Calculated properties

compound  system  functional  remark  result
AlN(0001), with NH2 on three in four of the top Al atoms and NH3 on the rest  tris(acetylacetonato)ruthenium adsorbed, 1.00 nm² cell  r2SCAN+rVV10  crowded by its periodic images; the polar slab has an unscreened field  shortest H–N distance between the molecule and the surface (H in the molecule, N in the surface) 2.59 Å; net Bader charge of the adsorbed molecule -0.03 e
amorphous Si3N4, surface groups: 4.3 NH2/nm² + 4.3 NH/nm²  p-toluidine adsorbed, 1.16 nm² cell  r2SCAN+rVV10  one patch of a glass that a learned potential made; the slab has a lower form  shortest H–N distance between the molecule and the surface (H in the molecule, N in the surface) 2.07 Å; shortest N–H distance between the molecule and the surface (N in the molecule, H in the surface) 2.17 Å; net Bader charge of the adsorbed molecule -0.02 e